## Hf₃Ba₄O₁₀ [I4/mmm], Ba on the Hf site (BaHf), at (0, 0, 0.14), Wyckoff 4e, for the growth condition that minimizes the defect's E_f
r2SCAN with HSE06 band edges results
remark: further charges may be stable
E_f(q = 0, E_F = E_VBM): 4.15 eV
E_f(q = -1, E_F = E_VBM): 6.19 eV
E_f(q = -2, E_F = E_VBM): 7.87 eV

## VAlO₄ [I4̄], Si incorporated on the vanadium sublattice (Si_V), at the chemical potential limit most favorable to the defect
r2SCAN with HSE06 band edges results
remark: further charges may be stable
E_f(q = 0, E_F = E_VBM): 1.69 eV
E_f(q = -1, E_F = E_VBM): 4.08 eV

## CdK₂O₂ [Pbcn], Li incorporated on the Cd sublattice (LiCd), at the chemical potential limit most favorable to the defect
r2SCAN with HSE06 band edges results
E_f(q = 0, E_F = E_VBM): 0.83 eV

## WMoO6 [Amm2], Mo on W's site, in the growth that favours it most
r2SCAN with HSE06 band edges results
E_f(q = 0, E_F = E_VBM): 0.04 eV

## BaSnF6 [R-3], Al on Sn's site, in the growth that favours it most
r2SCAN with HSE06 band edges results
remark: further charges may be stable
E_f(q = 0, E_F = E_VBM): 0.70 eV

## SrY2Si3O10 [P-1], N on O's site, site 2i at 0.24 0.89 0.49, in the growth that favours it most
r2SCAN with HSE06 band edges results
E_f(q = +2, E_F = E_VBM): -0.33 eV

## pseudowollastonite-type BaGeO₃, Nd incorporated on the Ba sublattice (NdBa), at (0.09, 0.24, 0.5), Wyckoff 8f, defect E_form minimized over allowed chemical potentials
r2SCAN with HSE06 band edges results
E_f(q = +1, E_F = E_VBM): -2.93 eV
E_f(q = -1, E_F = E_VBM): 6.29 eV

## MoTmO₄F [C2/m], O self-interstitial (Oᵢ), at the chemical potential limit most favorable to the defect
r2SCAN with HSE06 band edges results
E_f(q = +2, E_F = E_VBM): 0.67 eV
E_f(q = +1, E_F = E_VBM): 1.06 eV

## C₂₂H₈F₈ [P1̄], S incorporated on the F sublattice (SF), most favourable growth environment for this defect, position 2i, (x, y, z) = (0.49, 0.99, 0.35)
r2SCAN+rVV10 with HSE06 band edges results
remark: further charges may be stable
E_f(q = 0, E_F = E_VBM): 0.70 eV

## ordered AgIn₀.₅Al₀.₅O₂ [P3̄m1], Al on the In site (AlIn), in equilibrium with the host's decomposition products
r2SCAN with HSE06 band edges results
remark: Its formation energy is below zero at every Fermi level, so either the crystal takes up this defect in bulk, or a competing phase that would limit it isn't listed
E_f(q = 0, E_F = E_VBM): -0.64 eV

## TeSeO₄ [Cc], Sn incorporated on the Te sublattice (SnTe), at the chemical potential limit most favorable to the defect
r2SCAN with HSE06 band edges results
remark: further charges may be stable
E_f(q = 0, E_F = E_VBM): 1.15 eV

## BaHfN2 [P4/nmm], Nb on Hf's site, in the growth that favours it most
r2SCAN with HSE06 band edges results
remark: further charges may be stable
E_f(q = +1, E_F = E_VBM): -1.65 eV
E_f(q = 0, E_F = E_VBM): 0.51 eV
E_f(q = -1, E_F = E_VBM): 3.28 eV

## CsTa₃O₁₂Se₂ [P3̄m1], Mo incorporated on the Ta sublattice (MoTa), defect at 2d (1/3, 2/3, 0.3), optimal synthesis conditions for its formation
r2SCAN with HSE06 band edges results
remark: further charges may be stable
E_f(q = 0, E_F = E_VBM): 0.66 eV

## Bi₂BaO₄ [C2/m], Ba self-interstitial (Baᵢ), at the chemical potential limit most favorable to the defect
r2SCAN+rVV10 with HSE06 band edges results
remark: further charges may be stable
E_f(q = +2, E_F = E_VBM): -0.40 eV
E_f(q = +1, E_F = E_VBM): 3.22 eV
E_f(q = 0, E_F = E_VBM): 6.91 eV

## ZnCd₂O₃ [Imm2], Al incorporated on the Zn sublattice (AlZn), at the chemical potential limit most favorable to the defect
r2SCAN with HSE06 band edges results
remark: further charges may be stable; Its formation energy is below zero at every Fermi level, so either the crystal takes up this defect in bulk, or a competing phase that would limit it isn't listed
E_f(q = 0, E_F = E_VBM): -0.74 eV

## triclinic WO₃, Sb incorporated on the W sublattice (SbW), most favourable growth environment for this defect, position 2i, (x, y, z) = (0.25, 0.53, 0.72)
r2SCAN with HSE06 band edges results
E_f(q = 0, E_F = E_VBM): 2.06 eV
E_f(q = -1, E_F = E_VBM): 2.98 eV